DFT results

DFT-PBEsol gives an arsenic-on-carbon substitution (4-fold site) in GeSi$_{3}$C$_{3}$Sn (Amm2, no. 38) (on 1 of 12 sublattice sites) a substitution energy of 1.19 eV. r2SCAN+SOC gives a platinum-on-copper substitution (site 1 of 3) in Ca$_{4}$Cu$_{3}$Al (Pmm2, no. 25) (on 1 of 12 sublattice sites) (remark: doubtful: it includes the strain energy of another functional's geometry) a substitution energy of -1.97 eV. DFT-PBEsol gives Se substituting for N in HfMoN (P4/nmm) (1 in 8) a substitution energy of 4.64 eV. GAM predicts that a lithium-on-magnesium substitution in MgCo$_{2}$B$_{2}$ (I4/mmm, no. 139) (on 1 of 5 sublattice sites) has a substitution energy of 0.72 eV. DFT (LDA) predicts that Bi substituting for Sn (site 2 of 2) in ZrTiSn2Se8 (P3m1) (1 in 6) (remark: doubtful: it includes the strain energy of another functional's geometry) has a substitution energy of 0.97 eV. optB86b-vdW predicts that Ga substituting for As in PtPd5As (P4/mmm) (1 in 4) (remark: doubtful: it includes the strain energy of another functional's geometry) has a substitution energy of -0.34 eV. DFT-PBEsol gives a carbon-on-nitrogen substitution (next to 2 Ta, 3 Ti and 1 Zr) in ZrTi$_{2}$TaN$_{4}$ (P2/m, no. 10) (on 1 of 16 sublattice sites) a substitution energy of 1.29 eV. SevenNet-l3i5 (machine-learned potential) gives a sulfur-on-oxygen substitution (next to 2 Ir) in Ca$_{2}$Ir$_{2}$O$_{7}$ (I4$_{1}$/amd, no. 141) (on 1 of 28 sublattice sites) a substitution energy of 2.36 eV. hybrid DFT (HSE06) predicts that a fluorine-on-nitrogen substitution in δ′-NbN (P6$_{3}$/mmc, no. 194) (on 1 of 18 sublattice sites) has a substitution energy of 2.05 eV. SevenNet-0 (machine-learned potential) gives a scandium-on-platinum substitution in Pt$_{2}$CuAl (P4/mmm, no. 123) (on 1 of 16 sublattice sites) a substitution energy of -0.22 eV. TM predicts that a boron-on-carbon substitution in Ta$_{3}$ZnC$_{2}$ (P6$_{3}$/mmc, no. 194) (on 1 of 16 sublattice sites) (remark: doubtful: it includes the strain energy of another functional's geometry) has a substitution energy of 0.18 eV. hybrid DFT (HSE06) predicts that Se substituting for Br in Cs2CuBrCl6 (I4/mmm) (1 in 4) (remark: doubtful: it includes the strain energy of another functional's geometry) has a substitution energy of 0.04 eV.